r²SCAN+rVV10 predicts that Al2Si4O10(O2) in P-1 has a density ρ of 2.77 g/cm³, a signed distance to the hull of all other phases (positive above) of 82 meV atom⁻¹ and a cohesive energy (E_coh) of 6.29 eV/atom. r2SCAN meta-GGA predicts that rhombohedral Li₄BaP₂ in R3̄m has a density ρ of 2.80 g/cm³, a signed distance to the hull of all other phases (positive above) of -12 meV atom⁻¹ and a cohesive energy (E_coh) of 3.10 eV/atom. r²SCAN+rVV10 predicts that t-LaVO₄ has a density ρ of 4.67 g/cm³, a signed distance to the hull of all other phases (positive above) of -165 meV atom⁻¹ and a cohesive energy (E_coh) of 6.74 eV/atom. r²SCAN+rVV10 predicts that raspite (PbWO₄) has a density ρ of 8.50 g/cm³, a signed distance to the hull of all other phases (positive above) of -73 meV atom⁻¹ and a cohesive energy (E_coh) of 5.90 eV/atom. When it is measured, the density is 8.46 g/cm³ (raspite, monoclinic, 298 K).